DFT results

Calculations on orthorhombic W3MoSe6Te2 [Pmm2] (+1% uniaxial strain along [001]) with PBE+D3(BJ) (remark: doubtful: the k-points may have missed a band edge, or a crossing of bands) yield an electron band mass of 0.61 mₑ.

Calculations on orthorhombic CdZn2Te3 [C2221] (+1.5% biaxial strain in the (100) plane) with revPBE+D3 yield an electron band mass of 0.08 mₑ.

With DFT-PBE, we obtain for half-Heusler YNiSb (remark: doubtful: the gap is so narrow that the bands may be inverted) an electron band mass of 0.74 mₑ.

Calculations on monoclinic AgCrMn3O8 [C2/m] with DFT-r2SCAN yield an electron band mass of 1.05 mₑ.

Calculations on orthorhombic Sr3SnZr2O9 [Cmmm] (at 12 GPa) with DFT-PBEsol yield an electron band mass of 0.80 mₑ.

With mBJ, we obtain for zinc silicate phase II (+0.75% biaxial strain in the (001) plane) an electron band mass of 0.43 mₑ.

With DFT-PBEsol, we obtain for GaAlB2N4 [Cm] (-2.4% biaxial strain in the (001) plane) an electron band mass of 0.67 mₑ.

With DFT (LDA), we obtain for tetragonal Na2TaNbO6 [P4/m] (+3% biaxial strain in the (001) plane) an electron band mass of 0.41 mₑ.

With DFT-PBEsol, we obtain for cubic MgZnSc4O8 [F-43m] an electron band mass of 0.56 mₑ.

With DFT (LDA), we obtain for SrZnSn2O6 [P4/mmm] (remark: doubtful: the gap is so narrow that the bands may be inverted) an electron band mass of 0.21 mₑ.

With AM05, we obtain for rhombohedral ordered Hf0.5Zr0.5O2 [R-3m] (at 1.5 GPa) an electron band mass of 0.82 mₑ.

With DFT-PBEsol, we obtain for rhombohedral YSc2InN4 [R-3m] (-1% biaxial strain in the (10-10) plane) (remark: doubtful) an electron band mass of 0.37 mₑ.

With DFT-r2SCAN, we obtain for pyrochlore-type indium disilicate (at 6 GPa) an electron band mass of 0.31 mₑ.

Calculations on cubic Rb2NaYF6 [Fm-3m] (on the lattice of Cs2NaYF6) with DFT-PBE yield an electron band mass of 0.53 mₑ.

With GFN1-xTB (tight binding), we obtain for rhombohedral AlB5N6 [R32] (+2% biaxial strain in the (0001) plane, other dimensions held) an electron band mass of 1.29 mₑ.

Calculations on hexagonal In2GaAlO6 [P-6m2] (-2.25% biaxial strain in the (0001) plane) with WC yield an electron band mass of 0.25 mₑ.

With DFT-PBEsol, we obtain for monoclinic ordered Mg0.5Zn0.5O [C2/m] an electron band mass of 0.26 mₑ.

Calculations on orthorhombic Pb2ZrTiO6 (PZT 50/50) [Amm2] with DFT-r2SCAN yield an electron band mass of 0.94 mₑ.

With DFT-PBEsol, we obtain for GeZrTi2O8 [I-4m2] (on the lattice of HfZrTi2O8) an electron band mass of 0.87 mₑ.

With DFT-PBEsol, we obtain for triclinic TiSi2GeO8 [P-1] (at 16 GPa) (remark: doubtful) an electron band mass of 2.04 mₑ.

With vdW-DF2, we obtain for orthorhombic ordered Cd0.25Zn0.75O [Amm2] (-0.5% biaxial strain in the (001) plane) an electron band mass of 0.09 mₑ.

Calculations on tetragonal BaPbSn2O6 [P4/mmm] with DFT-PBE yield an electron band mass of 0.24 mₑ.

Calculations on rhombohedral Ga7PAs6 [R3m] (-3.6% biaxial strain in the (0001) plane, other dimensions held) with DFT-PBE yield an electron band mass of 0.05 mₑ.

With DFT-PBEsol, we obtain for orthorhombic YAl2N3 [Cmc21] an electron band mass of 0.59 mₑ.

Calculations on tetragonal ordered Ge0.5Si0.5S2 [I-4] with DFT (LDA) yield an electron band mass of 0.62 mₑ.

Calculations on trigonal Ag3IBr2 [P-3m1] with DFT-PBE yield an electron band mass of 0.18 mₑ.

Calculations on Bi2PbSnO6 [R-3] with DFT-PBEsol yield an electron band mass of 0.69 mₑ.

With DFT-PBEsol, we obtain for a 2D sheet of BiSbSeTe2 an electron band mass of 0.09 mₑ.

Calculations on orthorhombic Ba2TiSnO6 [Amm2] (+1.6% uniaxial strain along [001]) with DFT-PBEsol yield an electron band mass of 0.45 mₑ.

Calculations on monoclinic ScAl3O6 [Cm] (+1.2% biaxial strain in the (100) plane) with vdW-DF-cx (remark: doubtful) yield an electron band mass of 1.36 mₑ.

In experiments on CdS (P63mc), the electron mass is 0.2 m_e (at Γ). With DFT-r2SCAN, we obtain for zinc-blende cadmium sulphide an electron band mass of 0.14 mₑ.

Calculations on tetragonal In3P2As [I-4m2] with DFT-PBEsol (remark: doubtful: the gap is so narrow that the bands may be inverted) yield an electron band mass of 0.02 mₑ.